TASK run on interstitial O near the a-HfO2/a-InGaZn4O7 interface, in a-InGaZn4O7, 7.1 Å from interface 1, bonded to 1 In, 1 O and 1 Zn for q = 0, to 1 Ga, 1 In and 1 Zn for q = -2 (remark: one site in one model; a metastable level in HSE06; the glass itself may hold the carrier; the defect moves or rebonds away from this site; not converged with the cell's size; the same calculation in HSE06 missed its lab check) finished: defect level (-1/-2) above EV of a-InGaZn4O7 = 0.33 eV
HISS run on O vacancy with added N near the amorphous Al2O3/amorphous InGaZn4O7 interface, z = 0.1 Å into amorphous Al2O3, with z = 0 at interface 1 (remark: one site in one model; includes a wider rearrangement of the stack; the same calculation in HSE06 missed its lab check) finished: defect level (+3/+2) above EV of a-InGaZn4O7 = 1.05 eV, defect level (+2/+1) above EV of a-InGaZn4O7 = 2.17 eV, defect level (+2/-1) above EV of a-InGaZn4O7 = 2.10 eV